Formula & Symmetry & Theory & Result & experiment \\
\hline
Mo2Si (molybdenum silicide) & I4/mcm & revTPSS & density 8.53 g/cm³; states at Fermi level 0.77 per eV per atom & - \\
SrCuF4 (strontium copper fluoride) & I4/mcm & r²SCAN & density 4.45 g/cm³; energy above competing phases -11 meV/atom; cohesive energy 4.59 eV/atom & - \\
BaPb2O2Te & P2_1/m & r²SCAN+rVV10 & density 7.51 g/cm³; energy above competing phases -17 meV/atom; cohesive energy 4.39 eV/atom & - \\
BaMg2Ag9 intermetallic & I4_1/amd & r²SCAN & density 7.85 g/cm³; energy above competing phases 32 meV/atom; cohesive energy 2.74 eV/atom; states at Fermi level 0.38 per eV per atom & - \\
CuZn7Ni8O16 (copper zinc nickel oxide) & C2/m & r²SCAN+U & density 6.86 g/cm³; energy above competing phases 68 meV/atom & - \\
TbAgGa2 & Cmcm & r²SCAN & density 8.72 g/cm³; energy above competing phases 58 meV/atom; states at Fermi level 0.36 per eV per atom & - \\
SrCaYRuO6 & Pc & r²SCAN & density 5.20 g/cm³; energy above competing phases 17 meV/atom; cohesive energy 5.86 eV/atom & - \\
zinc-blende HgSe & F-43m & r²SCAN+rVV10 & density 8.00 g/cm³; cohesive energy 1.93 eV/atom; states at Fermi level 0.008 per eV per atom & density 8.11 g/cm³ (zinc blende), cohesive energy 344 kJ/mol (heats of formation) \\
Cu2HfGa intermetallic & P6_3/mmc & r²SCAN & density 10.56 g/cm³; energy above competing phases 25 meV/atom; cohesive energy 4.59 eV/atom; states at Fermi level 0.37 per eV per atom & - \\
ScHf5N4 (scandium hafnium nitride) & C2/m & r²SCAN & density 11.90 g/cm³; energy above competing phases 78 meV/atom; cohesive energy 7.09 eV/atom; states at Fermi level 0.33 per eV per atom & - \\
Li3NiGa intermetallic & R3m & r²SCAN & density 3.64 g/cm³; energy above competing phases 27 meV/atom; cohesive energy 2.63 eV/atom; states at Fermi level 0.42 per eV per atom & - \\
La2Ni3 & Cmce & r²SCAN & density 7.95 g/cm³; energy above competing phases 3 meV/atom; cohesive energy 4.63 eV/atom; states at Fermi level 0.84 per eV per atom & - \\